## SiSn (space group R-3m)
DFT (PBE) results
average DOS within approximately ±0.2 eV of the Fermi level: 0.233 states/eV per atom

## InScS3 (space group P63/mmc)
DFT (PBE) results
calculated electronic band gap: 1.0 eV

## dolomite-type CaB2SnO6
DFT (PBEsol) results
lattice constant a: 4.877 angstrom
cell length c: 16.06 angstrom
crystallographic density Dx: 4.163 g/cm3
average distance from each atom to its closest neighbor: 1.549 angstrom
mean bond length at the B site for 3-fold coordination: 1.383 angstrom
measured: a = 4.86, c = 15.95 Å, density = 4.2 g/cm³ (nordenskiöldine)

## L11 PtCu, (10-10) face, 3.9 Å film
DFT (PBE) results
average distance from each atom to its closest neighbor: 2.569 angstrom
film thickness measured between the outermost atomic centers: 2.409 angstrom
shortest interatomic distance: 2.553 angstrom